Simulation summary

r²SCAN run on alpha-Al2O3 in R-3c, Hf on Al's site next to Zr on Al's site, charge 0, atom: Zr with 6 O at 2.08 to 2.19 Å and 1 Hf at 2.60 Å, part of the defect finished: QTAIM atomic charge of Zr in the ground state = 2.02 e